DFT results

At the r²SCAN level, the Au_Bi defect in strontium bismuth oxide (SrBi2O6) (P-31m, no. 162) (1 in every 6 substituted) shows a substitution energy of 3.26 eV. At the r²SCAN level, the P_N defect (site 2 of 2) in Zr8Al4CN3 (P-3m1, no. 164) (1 in every 9 substituted) shows a substitution energy of 2.07 eV. According to LDA, the W_As defect in enargite (Cu3AsS4) (1 in every 4 substituted) (remark: doubtful: it includes the strain energy of another functional's geometry) has a substitution energy of -0.95 eV. According to PET-OMat-S (machine-learned potential), Ir substituting for Co in Mn3CoSi4 (R3) (1 in 4) has a substitution energy of 0.00 eV. At the r²SCAN level, the As_Te defect in AgCu2SbTe4 (I-42m, no. 121) (1 in every 20 substituted) shows a substitution energy of 0.52 eV. At the HSE level, the Ru_Fe defect (site 2 of 2) in lithium iron oxide (LiFeO3) (P1, no. 1) (1 in every 6 substituted) (remark: not the ground state; doubtful: it includes the strain energy of another functional's geometry) shows a substitution energy of 0.35 eV. At the HSE level, the Sn_As defect in Sc5As4S (I4/m, no. 87) (1 in every 16 substituted) shows a substitution energy of 2.48 eV. At the LDA level, the Sn_Bi defect in Y4GeBiSe2 (P2/m, no. 10) (1 in every 4 substituted) (remark: doubtful: it includes the strain energy of another functional's geometry) shows a substitution energy of 0.52 eV.